K2NiF4-type MnSr₂O₄ | r2SCAN+U and PBEsol+U | band center of the strongest IR absorption: 313 cm^-1 | IIR of the strongest band: 4694 km/mol | sum of IR intensities: 9473 km/mol | highest polar LO phonon frequency: 686 cm^-1
WVSe₂S₂ in P-6m2, #187 | r2SCAN+U+rVV10 and HSE06 | band center of the strongest IR absorption: 338 cm^-1 | IIR of the strongest band: 8.47 km/mol | sum of IR intensities: 16.4 km/mol | highest polar LO phonon frequency: 428 cm^-1